Computed values

formula	symmetry	functional	colour CIELAB (L*)	colour CIELAB (a*)	colour CIELAB (b*)	colour CIELAB (C*)
Y3Ga	No. 71	r²SCAN	78	-2	1	3